Computed values

Q: What does PBEsol give for the (11-20) surface of InGaSbAs (P3m1) (4.4 Å film)?
A: The computed minimum direct energy gap is 1.528 eV.

Task: estimate the HSE06 result for SnSb$_{2}$Te$_{4}$ (No. 166).
Answer: computed minimum direct energy gap 0.322 eV

Q: What does HSE06@PBE give for the (11-20) surface of Cd2ZnSeTe2 (P3m1) (6.6 Å film)?
A: The computed minimum direct energy gap is 2.253 eV.

Q: What does HSE06@PBE give for the (110) surface of zinc-blende CdSe (F-43m) (12.9 Å film)?
A: The computed minimum direct energy gap is 1.916 eV.
In experiments on bulk CdSe (zincblende, F-43m), the band gap is 1.7 eV (300 K).

Q: What does LDA give for the (100) surface of KLaTi2O6 (I-42m) (5.5 Å film)?
A: The computed minimum direct energy gap is 3.138 eV.

Task: estimate the HSEsol result for the PbSi$_{3}$C$_{4}$(11$\bar{2}$0) surface (No. 156) (8.1 Å slab).
Answer: computed minimum direct energy gap 0.799 eV

Task: estimate the RPBE result for the anosovite-type Ta$_{3}$N$_{5}$(001) surface (10.2 Å slab).
Answer: computed minimum direct energy gap 1.382 eV

Task: estimate the PBE result for the LaSi$_{2}$TaO$_{8}$(100) surface (No. 119) (10.3 Å slab).
Answer: computed minimum direct energy gap 3.103 eV

Q: What does HSE06 give for the beta-Si$_{3}$N$_{4}$(0001) surface (No. 176) (4.4 Å slab)?
A: The computed minimum direct energy gap is 2.654 eV.
Experiment gives bulk Si3N4 (c (cubic), Fd-3m) a band gap of 4.8 eV.

Task: estimate the HSE06 result for GeSb$_{2}$Se$_{4}$ (No. 160) (remark: doubtful).
Answer: computed minimum direct energy gap 0.353 eV

Task: estimate the LDA result for the ZnCd$_{3}$S$_{2}$Se$_{2}$(010) surface (No. 8) (4.2 Å slab).
Answer: computed minimum direct energy gap 2.070 eV

Q: What does HSE06@PBE give for a (11-20) film of LuLaO$_{3}$ (roughly 8 angstroms thick, using the ordered phase's crystallographic axes, outermost lanthanum atoms replaced by yttrium)?
A: The computed minimum direct energy gap is 4.431 eV.

Task: estimate the HSE06@PBE result for AlGa$_{3}$P$_{3}$As (No. 8).
Answer: computed minimum direct energy gap 2.101 eV

Q: What does HSE06@PBE give for a sheet of Bi$_{2}$S$_{3}$ (No. 166) (N = 2 layers)?
A: The computed minimum direct energy gap is 1.267 eV.
In experiments on Bi2S3 (Pnma), the smallest direct gap is 1.7 eV (electrodeposited film).

Q: What does LDA give for the SnSi$_{3}$(11$\bar{2}$0) surface (No. 156) (8.1 Å layer with hydrogen surface passivation)?
A: The computed minimum direct energy gap is 1.874 eV.

Task: estimate the PBEsol result for the SnSiO$_{4}$(110) surface (No. 141) (9.3 Å slab).
Answer: computed minimum direct energy gap 1.692 eV